DFT results

Task: estimate the HISS result for a neutral O vacancy in YAlCO (space group P63mc) (32-atom cell).
Answer: calculated largest gap near EF 1.607 eV and calculated electronic gap between occupied and empty levels 1.607 eV

Task: estimate the DSH result for sodium substituting for lanthanum (Na_La) (site 1 of 2) in La2W2O9 (space group P-1) (1-in-4 replacement) (remark: doubtful).
Answer: calculated largest gap near EF 3.983 eV

Q: What does hybrid DFT (HSE06) give for Au substituting for Be in Be3ZnTe4 (space group P-43m) (1 in 12)?
A: The calculated largest gap near EF is 2.327 eV and the calculated electronic gap between occupied and empty levels is 0.000 eV.

Q: What does DFT (PBEsol) give for Ga6AlCN6 (space group C2) (two dopants in close proximity)?
A: The calculated largest gap near EF is 1.036 eV and the calculated electronic gap between occupied and empty levels is 0.000 eV.